First-principles data

DFT-r2SCAN gives a neutral Y interstitial in Y2PTe (R-3m) (28-atom cell) a maximum atomic displacement in the host lattice of 0.360 Å.
DFT-HSE06 predicts that Ge incorporated on the In sublattice (next to 8 In and 4 Y) in YScIn₆ (#123) (substitution level 1/24) has an electronic DOS in a window of about ±0.4 eV centered on the Fermi energy of 0.366 states/eV per atom.
mBEEF predicts that Zr₆FeAs₂ (#189) has a V/N of 19 A^3/atom.
r2SCANh gives AgCuIn₂Te₃S (#8) (remark: doubtful: it includes the strain energy of another functional's geometry) a mixing energy relative to AgCuIn₂S₄ and AgCuIn₂Te₄ in the I4̄2m structure of 19.38 meV/atom.